Formula & Case & Theory & Remark & Bader charge of I (ground state) [e] & Bader charge of I (with the core hole, counting its charge) [e] & Adsorbate's gain of Bader electrons with the core hole (which overstates the charge transfer) \\
\hline
(2×2)-O/Ru(0001) (0.25 ML, hcp hollow) & I atom (bonded to H, and to Ru of the surface) of intact adsorbed HI, adsorbed at an areal density of 0.99/nm² & r²SCAN on r²SCAN+rVV10 geometries & at best metastable, as a reacted form is lower & 0.18 & 0.36 & 0.71 \\